r2SCAN+rVV10 with PBEsol's Born charges and ε∞ predicts that Sr4Sn3O10 (space group P21/c) (remark: the Ruddlesden-Popper cell can't hold tilts that may lower it) has a static dielectric constant (at 0 K) of 16.0.